DFT results

freestanding HfO₂ membrane with (001) faces and 12 cation layers, derived from the polar oIII polymorph (Pca2_1), c as the polar axis, 1×2 slab, 1 O²⁻ removed from the negative side and placed on the positive side in each 52 Å² cell
functional: LDA on r2SCAN+rVV10 geometries
remark: not checked against measurements
surface energy per unit area (mean of both faces): 2.24 J/m2
ΔE vs. bulk monoclinic (P21/c): 353.9 meV per cation
polymorph energy of the bulk from which the slab was cut, measured from the monoclinic (P21/c) bulk: 48.6 meV per cation
vacuum level difference between the polar faces (positive minus negative): -0.04 eV

slab model of the orthorhombic Pbcn Hf₀.₅Zr₀.₅O₂ (011) surface (free-standing, 8 cation layers), orientation given in the axes of a 4.9 × 5.7 × 5.2 Å cell, Hf planes alternating with Zr planes, both faces clean
functional: LDA on r2SCAN+rVV10 geometries
remark: not checked against measurements
surface energy per unit area (mean of both faces): 1.77 J/m2
ΔE vs. bulk monoclinic (P21/c): 722.7 meV per cation
polymorph energy of the bulk from which the slab was cut, measured from the monoclinic (P21/c) bulk: 194.4 meV per cation
magnitude of the vacuum potential step across the slab: 0.27 eV

free-standing ZrO₂(111) (cubic P4̄3m parent phase, thickness of 5 cation layers), in-plane lattice relaxed, with areas as cut, bare, held to its symmetry
functional: one-shot HSE06 on r2SCAN+rVV10 orbitals and geometries
remark: not checked against measurements; keeps its phase only while its symmetry is held
surface energy per unit area (mean of both faces): 0.93 J/m2
ΔE vs. bulk monoclinic (P21/c): 388.8 meV per cation